First-principles data

HSE06 gives Hf24GeSi7O64 (P-42m) a calculated band gap with spin-orbit coupling of 6.31 eV. r²SCAN+rVV10 predicts that CsRe6Se8I3 (P21/c) has a net moment of 0.00 μB per atom. PET-MAD, by classical dynamics at 300 K gives MgAl6O10 (Cm) (temperature: 1600) a linear thermal expansion at 300 K in dynamics under a universal potential of 9.1 10⁻⁶/K. r2SCAN predicts that ScSbO4 (Cmmm) has a shear modulus of 100 GPa and a Young's modulus of 256 GPa. r²SCAN+rVV10 predicts that Sr3Ta4O12 (Im-3) has a shear modulus of 112 GPa and a Young's modulus of 282 GPa. HSE06 predicts that KMgAs (P4/nmm) has a calculated band gap of 2.02 eV. G0W0@r²SCAN (with r²SCAN's spin-orbit coupling added) gives InNbO3 (C2/m) a calculated least direct gap by G0W0 with spin-orbit coupling of 3.32 eV and a calculated excess of the least direct gap over the band gap by G0W0 with spin-orbit coupling of 0.02 eV. r2SCAN gives Er2PdSi3 (P6/mmm) a shear modulus of 70 GPa and a Young's modulus of 174 GPa. r2SCAN predicts that an interstitial O atom in Zr10Si3Sb3 (P-62m) has a change of the cell's net moment with one O atom added of 0.00 μB. HSE06 with spin-orbit coupling where it matters, averaged at 300 K, over all directions predicts that Cu2In2SeS3 (C2) has a mean hole mass in HSE06 of 0.95 mₑ. r2SCAN gives CaZn12 (I4/mmm) a volume of 15.3 Å³ per atom. r2SCAN predicts that the (100) surface of Ca3PdN (Pnma) has a work function of 2.61 eV.